With DFT (r2SCAN), we obtain for HfGeTe [P4/nmm] an average Bader volume per Hf atom of 14.8 Å³, an average Bader volume per Ge atom of 19.6 Å³ and an average Bader volume per Te atom of 36.8 Å³.
Calculations on PdRhCr4 [F-43m] with DFT (r2SCAN) yield an average Bader volume per Cr atom of 11.3 Å³, an average Bader volume per Rh atom of 18.6 Å³ and an average Bader volume per Pd atom of 17.9 Å³.
With DFT (r2SCAN), we obtain for La3Ni2Ge3 [Cmcm] an average Bader volume per La atom of 23.0 Å³, an average Bader volume per Ni atom of 18.0 Å³ and an average Bader volume per Ge atom of 25.4 Å³.
Calculations on In5ZnSc2 [Amm2] with DFT (r2SCAN) yield an average Bader volume per Sc atom of 13.1 Å³, an average Bader volume per Zn atom of 20.4 Å³ and an average Bader volume per In atom of 25.3 Å³.
Calculations on Ga4CaBa [Immm] with DFT (r2SCAN) yield an average Bader volume per Ba atom of 27.8 Å³, an average Bader volume per Ca atom of 17.0 Å³ and an average Bader volume per Ga atom of 28.1 Å³.
With DFT (r2SCAN), we obtain for In5Pt11 [P2/m] an average Bader volume per Pt atom of 18.0 Å³ and an average Bader volume per In atom of 13.3 Å³.
Calculations on CrAuSe2 [R-3m] with DFT (r2SCAN) yield an average Bader volume per Au atom of 29.1 Å³, an average Bader volume per Cr atom of 10.6 Å³ and an average Bader volume per Se atom of 25.1 Å³.
Calculations on ZrCu2Rb2Se4 [C2/m] with r²SCAN+rVV10 yield an average Bader volume per Rb atom of 26.3 Å³, an average Bader volume per Cu atom of 13.8 Å³, an average Bader volume per Zr atom of 13.7 Å³ and an average Bader volume per Se atom of 30.9 Å³.
Calculations on C13H11BrO2 [P21] with r²SCAN+rVV10 yield an average Bader volume per C atom of 9.2 Å³, an average Bader volume per H atom of 6.4 Å³, an average Bader volume per O atom of 16.1 Å³ and an average Bader volume per Br atom of 36.5 Å³.
With DFT (r2SCAN), we obtain for YSrBO4 [P21/m] an average Bader volume per Sr atom of 16.5 Å³, an average Bader volume per Y atom of 11.8 Å³, an average Bader volume per B atom of 1.2 Å³ and an average Bader volume per O atom of 13.7 Å³.
Calculations on zinc hexathiohypodiphosphate [R-3] with r²SCAN+rVV10 yield an average Bader volume per Zn atom of 11.2 Å³, an average Bader volume per P atom of 11.0 Å³ and an average Bader volume per S atom of 25.4 Å³.
With DFT (r2SCAN), we obtain for Al3Ag7Ca2 [P2/m] an average Bader volume per Ca atom of 14.8 Å³, an average Bader volume per Ag atom of 23.2 Å³ and an average Bader volume per Al atom of 15.2 Å³.
Calculations on WV2Ge6 [C222] with DFT (r2SCAN) yield an average Bader volume per V atom of 10.6 Å³, an average Bader volume per W atom of 16.2 Å³ and an average Bader volume per Ge atom of 15.9 Å³.
With DFT (r2SCAN), we obtain for V4TiS8 [P63/mmc] an average Bader volume per Ti atom of 9.3 Å³, an average Bader volume per V atom of 9.3 Å³ and an average Bader volume per S atom of 21.2 Å³.
With DFT (r2SCAN), we obtain for CaAuZnAl2 [I4mm] an average Bader volume per Ca atom of 14.2 Å³, an average Bader volume per Au atom of 34.7 Å³, an average Bader volume per Zn atom of 24.7 Å³ and an average Bader volume per Al atom of 12.2 Å³.
With DFT (r2SCAN), we obtain for Ca2ZnRuO6 [C2/m] an average Bader volume per Ca atom of 11.7 Å³, an average Bader volume per Zn atom of 8.2 Å³, an average Bader volume per Ru atom of 9.2 Å³ and an average Bader volume per O atom of 12.4 Å³.
Calculations on Ti2Nb3Pd [P-1] with DFT (r2SCAN) yield an average Bader volume per Ti atom of 12.6 Å³, an average Bader volume per Nb atom of 18.1 Å³ and an average Bader volume per Pd atom of 22.1 Å³.
With DFT (r2SCAN), we obtain for Pt3PdLaB [P6/mmm] an average Bader volume per La atom of 19.9 Å³, an average Bader volume per Pd atom of 17.7 Å³, an average Bader volume per Pt atom of 18.8 Å³ and an average Bader volume per B atom of 6.3 Å³.
With DFT (r2SCAN), we obtain for CaPd4AlSn2 [R-3m] an average Bader volume per Ca atom of 14.0 Å³, an average Bader volume per Pd atom of 21.7 Å³, an average Bader volume per Al atom of 6.9 Å³ and an average Bader volume per Sn atom of 21.1 Å³.
With r²SCAN+U, we obtain for V2CuBaO7 [Pnma] an average Bader volume per Ba atom of 22.9 Å³, an average Bader volume per Cu atom of 10.2 Å³, an average Bader volume per V atom of 7.6 Å³ and an average Bader volume per O atom of 15.3 Å³.
With r²SCAN+rVV10, we obtain for GaNaCl3 [P21/c] an average Bader volume per Na atom of 9.5 Å³, an average Bader volume per Ga atom of 15.4 Å³ and an average Bader volume per Cl atom of 34.9 Å³.
Calculations on AgBa2N [Cmcm] with r²SCAN+rVV10 yield an average Bader volume per Ba atom of 28.1 Å³, an average Bader volume per Ag atom of 34.8 Å³ and an average Bader volume per N atom of 19.3 Å³.
Calculations on In5Ag6Ca3 [Immm] with DFT (r2SCAN) yield an average Bader volume per Ca atom of 15.4 Å³, an average Bader volume per Ag atom of 23.7 Å³ and an average Bader volume per In atom of 26.8 Å³.
Calculations on KRbSiTe2Se [C2/m] with r²SCAN+rVV10 yield an average Bader volume per Rb atom of 30.5 Å³, an average Bader volume per K atom of 23.2 Å³, an average Bader volume per Si atom of 13.8 Å³, an average Bader volume per Te atom of 51.1 Å³ and an average Bader volume per Se atom of 46.1 Å³.
Calculations on CdKCs3Cl6 [R-3c] with r²SCAN+rVV10 yield an average Bader volume per Cs atom of 37.4 Å³, an average Bader volume per K atom of 20.8 Å³, an average Bader volume per Cd atom of 15.9 Å³ and an average Bader volume per Cl atom of 33.9 Å³.
With DFT (r2SCAN), we obtain for Ga2CaAs2 [P2/m] an average Bader volume per Ca atom of 14.4 Å³, an average Bader volume per Ga atom of 18.2 Å³ and an average Bader volume per As atom of 31.7 Å³.
Calculations on Ag2RhSc8 [C2/m] with DFT (r2SCAN) yield an average Bader volume per Sc atom of 14.6 Å³, an average Bader volume per Rh atom of 42.2 Å³ and an average Bader volume per Ag atom of 38.7 Å³.
With DFT (r2SCAN), we obtain for SnTiS2 [P63/mmc] an average Bader volume per Ti atom of 9.5 Å³, an average Bader volume per Sn atom of 27.7 Å³ and an average Bader volume per S atom of 23.5 Å³.
With DFT (r2SCAN), we obtain for Ga3Zn4MgBa2 [P-4m2] an average Bader volume per Ba atom of 26.8 Å³, an average Bader volume per Mg atom of 9.0 Å³, an average Bader volume per Zn atom of 22.8 Å³ and an average Bader volume per Ga atom of 24.3 Å³.
With r²SCAN+U, we obtain for AmCrSrO4 [I4mm] an average Bader volume per Sr atom of 15.6 Å³, an average Bader volume per Cr atom of 7.2 Å³, an average Bader volume per Am atom of 17.8 Å³ and an average Bader volume per O atom of 12.5 Å³.
With DFT (r2SCAN), we obtain for ScZnInSn [Pmmm] an average Bader volume per Sc atom of 12.5 Å³, an average Bader volume per Zn atom of 18.9 Å³, an average Bader volume per In atom of 24.1 Å³ and an average Bader volume per Sn atom of 27.3 Å³.
With DFT (r2SCAN), we obtain for Sn4Rh [I41/acd] an average Bader volume per Rh atom of 20.2 Å³ and an average Bader volume per Sn atom of 24.0 Å³.